Calculated properties

- GeSnS2Se2, sheet, +1.2% biaxial strain in its plane: PBE+D3(BJ) electron effective mass 0.33 m_0
- AlGa<sub>5</sub>As<sub>6</sub> (space group Cm, monoclinic): DFT-PBEsol electron effective mass 0.05 m_0
- cubic double perovskite FeCoLa<sub>2</sub>O<sub>6</sub>: DFT-PBE (remark: doubtful) electron effective mass 0.58 m_0
- GeSi15 (space group P3m1): DFT-PBEsol (remark: doubtful: the gap is so narrow that the bands may be inverted) electron effective mass 0.28 m_0
- α-Si<sub>3</sub>N<sub>4</sub>, +1% (0001) biaxial strain: GFN1-xTB (tight binding) electron effective mass 0.82 m_0 [observed: Si3N4 (amorphous): electron mass 0.5 m_e (film, approximate value)]
- rocksalt NaBr (space group Fm-3m, cubic): optB88-vdW electron effective mass 0.32 m_0
- Rb<sub>5</sub>Cl<sub>3</sub>Br<sub>2</sub> (space group Immm, orthorhombic), +1% (001) biaxial strain: DFT-PBEsol electron effective mass 0.40 m_0
- bronze-phase TiO<sub>2</sub>, uniaxial strain ε = -0.75% along [010]: GFN1-xTB (tight binding) (remark: doubtful) electron effective mass 2.42 m_0 [observed: unstrained TiO2 (anatase, I41/amd): electron mass 1 m_e (approximate)]
- Ti<sub>2</sub>SrBaO<sub>6</sub> (space group Amm2, orthorhombic): DFT-PBE electron effective mass 0.64 m_0
- Ge2Si (space group I-4m2), -2% biaxial strain in the (110) plane: GLLB-SC electron effective mass 0.27 m_0
- VTaO<sub>5</sub> (space group Pm, monoclinic), pressurized to 9 GPa: DFT-PBE (remark: doubtful) electron effective mass 1.36 m_0
- ZnGaInO<sub>4</sub> (space group R3m, rhombohedral), +1.5% (0001) biaxial strain: DFT (r2SCAN) electron effective mass 0.22 m_0 [observed: unstrained ZnGaInO4 (amorphous): electron mass 0.34 m_e]
- K<sub>2</sub>IBr (space group P4/mmm, tetragonal): revPBE electron effective mass 0.37 m_0
- CoYO<sub>3</sub> (space group R3c, rhombohedral): DFT-PBE (remark: doubtful) electron effective mass 3.07 m_0
- wurtzite AlN (space group P63mc), at 6 GPa: DFT-PBEsol electron effective mass 0.30 m_0
- alpha-AlNaO<sub>2</sub>: DFT (LDA) electron effective mass 0.39 m_0
- ordered Ba₀.₅Ca₀.₅SnO₃ (space group No. 123): DFT (r2SCAN) electron effective mass 0.22 m_0
- In2Ga5N7 (space group I-4m2): DFT (LDA) electron effective mass 0.11 m_0
- SnSi<sub>4</sub>C<sub>5</sub> (space group R3m, rhombohedral), uniaxial strain ε = -0.8% along [0001]: DFT-PBE electron effective mass 0.34 m_0
- orthorhombic NaOH: DFT (r2SCAN) electron effective mass 0.50 m_0
- orthorhombic ZnSiN2 (space group Pna21), +1.5% uniaxial strain along [100], other dimensions held: DFT-PBE electron effective mass 0.36 m_0
- CSiO4 (space group P-6m2): DFT (r2SCAN) electron effective mass 0.65 m_0
- Pb<sub>5</sub>S<sub>2</sub>Se<sub>3</sub> (space group R-3m, rhombohedral): DFT-PBE (remark: doubtful) electron effective mass 0.14 m_0
- Y<sub>3</sub>GeN<sub>3</sub>O<sub>2</sub> (space group Fmm2, orthorhombic), +0.75% (001) biaxial strain: DFT (r2SCAN) electron effective mass 0.72 m_0
- VTl<sub>3</sub>Se<sub>4</sub> (space group I-43m, cubic): DFT-PBE electron effective mass 1.46 m_0
- Hf<sub>2</sub>Zr<sub>3</sub>O<sub>10</sub> (space group C2/m, monoclinic): DFT (LDA) electron effective mass 0.81 m_0
- Zn<sub>4</sub>SSe<sub>2</sub>Te (space group P3m1, trigonal): DFT-PBEsol electron effective mass 0.11 m_0
- Ag2ThN2 (space group P-3), at 6 GPa: mBJ electron effective mass 0.54 m_0
- 2H delafossite GaCuO<sub>2</sub>: DFT-PBE electron effective mass 0.45 m_0
- ZrSiC<sub>2</sub> (space group P6<sub>3</sub>mc, hexagonal): PBE+SOC electron effective mass 0.23 m_0
- InGaAlP3 (space group Cm), +0.5% uniaxial strain along [010]: DFT-PBEsol electron effective mass 0.36 m_0
- AlBiO<sub>3</sub> (space group R3m, rhombohedral): DFT-PBE electron effective mass 0.32 m_0